| Formula | Space group | System | Functional | Strain energy Es [meV/atom] | Stress along the uniaxial loading direction (positive for tension) [GPa] |
|---|---|---|---|---|---|
| rhombohedral NaSr3BiO6 | #167 | uniaxial [1-100] strain of +1.2% | DFT-PBE | 0.576 | 1.121 |